Calculated properties

monoclinic rubidium mercury tin telluride (Rb2Hg2SnTe4) (C2/m, #12)
functional: r2SCAN+rVV10
calculated band gap: 0.36 eV

monoclinic CuMn3(PO4)4 (Pm, #6)
functional: HSE06
calculated band gap: 0.00 eV

orthorhombic Ba2PN3 (Cmcm, #63)
functional: HSE06
calculated band gap: 2.61 eV

tetragonal Nb5Cr4Al intermetallic (P4/mmm, #123)
functional: HSE06
calculated band gap: 0.00 eV

monoclinic ThTeO5 (C2/c, #15)
functional: r2SCAN
calculated band gap: 2.76 eV

tetragonal WMo2Cr intermetallic (P4mm, #99)
functional: r2SCAN
calculated band gap: 0.00 eV

Na2GaBS4 (I-4)
functional: HSE06
calculated band gap: 4.29 eV

rhombohedral Sr4N2BrCl (R-3m, #166)
functional: HSE06
calculated band gap: 2.93 eV